First-principles data

| Compound | Space group | Theory | κ_lat along the lowest-conductivity axis (T = 300 K, BTE, r²SCAN) [W/mK] | Mean relative spectral width of the phonon modes at 300 K from Boltzmann transport theory at the r²SCAN level [%] | Highest-to-lowest directional ratio of lattice thermal conductivity κl at 300 K obtained by solving the BTE with r2SCAN force constants | Cutoff MFP giving half of the total lattice thermal conductivity at 300 K by the BTE with the r2SCAN meta-GGA [nm] | Average LTC at 300 K excluding isotope scattering, from r2SCAN Boltzmann transport calculations [W/mK] | Lattice thermal conductivity along the most conductive direction at 300 K (BTE, r2SCAN) [W/mK] |
|---|---|---|---|---|---|---|---|---|
| rhombohedral BeK4P2 | R-3m | r²SCAN+rVV10 | 1.53 | 4.0 | 1.14 | 14.3 | 1.68 | 1.75 |